Computed values

r2SCAN+D3(BJ) gives a sheet of TiS3 (Cmcm) (3 layers) an electron affinity of 5.08 eV.

HSEsol+SOC gives an isolated sheet of Y2CBr2 (R-3m, no. 166) (number of layers: 2) an electron affinity of 4.66 eV.

GGA-PBEsol gives the (001) surface of AuAlS2 (C2/c, no. 15) (t_film = 11.7 Å) an electron affinity of 4.12 eV.

HSE03 predicts that the (100) surface of LiFeCl4 (I-4, no. 82) (t_film = 11.1 Å) has an electron affinity of 5.89 eV.

Experiment gives CuInS2 (chalcopyrite, I-42d) an electron affinity of 4.04 eV. HSE gives the (11-20) surface of CuInS2 (R3m, no. 160) (t_film = 3.9 Å) an electron affinity of 3.60 eV.

vdW-DF3-opt1 predicts that the (100) surface of Na2TlNbO4 (I-42m, no. 121) (t_film = 14.7 Å) has an electron affinity of 3.68 eV.

r2SCAN+D3(BJ) gives the (100) surface of Cs2MoOCl5 (I4mm, no. 107) (t_film = 14.3 Å) an electron affinity of 4.45 eV.

GGA-PBEsol gives the (11-20) surface of Cd3Zn2S2Te3 (R3m) (8.5 Å film) an electron affinity of 3.91 eV.

HSEsol gives the (010) surface of GeSiO4 (Cmmm, no. 65) (t_film = 15.3 Å) an electron affinity of 4.60 eV.

r2SCAN+D3(BJ) gives the (11-20) surface of CsNaPH (P3m1, no. 156) (t_film = 20.3 Å) an electron affinity of 1.74 eV.

SCAN+rVV10 gives the (100) surface of KAuTe2 (P4/mbm, no. 127) (t_film = 12.1 Å) an electron affinity of 4.26 eV.

HLE17 gives the (11-20) surface of HgIn4P4S (R3m, no. 160) (t_film = 4.2 Å) an electron affinity of 4.29 eV.

vdW-DF3-opt1 predicts that the (100) surface of KHI2 (I4/mcm, no. 140) (t_film = 3.9 Å) has an electron affinity of 2.48 eV.

r²SCAN gives an isolated sheet of Zr2TiPdTe8 an electron affinity of 4.77 eV.

HSE06+D3 gives an isolated sheet of Bi2S2Te (R3m, no. 160) (number of layers: 2) (remark: doubtful) an electron affinity of 5.93 eV.

TM gives the (100) surface of In5GaSb6 (C2, no. 5) (t_film = 13.7 Å) an electron affinity of 3.98 eV.

mTASK gives the (010) surface of Na2PtS2 (Immm, no. 71) (t_film = 9.9 Å) an electron affinity of 4.18 eV.

AM05 gives the (100) surface of Cs2SnBr4I2 (I4/mmm) (15.9 Å film) an electron affinity of 5.00 eV.

WC predicts that the (001) surface of BaSn2O3 (Imma, no. 74) (t_film = 15.4 Å) has an electron affinity of 3.17 eV.

HSE predicts that the (11-20) surface of La2LuScO6 (P-6m2) (7.5 Å film) has an electron affinity of 1.30 eV.

r2SCAN+SOC gives the (100) surface of Zr2PtGe2 (P4/mbm) (6.5 Å film) an electron affinity of 3.50 eV.

HSE gives the (10-11) surface of AlSnO3 (P-31m) (10.8 Å film) an electron affinity of 4.93 eV.

LAK gives the (110) surface of GaNbO4 (Pnc2, no. 30) (t_film = 8.5 Å) an electron affinity of 4.82 eV.

DFT-LDA predicts that an isolated sheet of LiH2N (C2/c, no. 15) (number of layers: 3) has an electron affinity of 1.96 eV.